DFT results

Calculations on gaseous Mg(iPr)2⁻ (doublet, anion of: diisopropylmagnesium) with ωB97X-D3(BJ) yield a Mg(center)–C(ligand) distance of 2.173 Å and an angle C-Mg-C of 115 deg.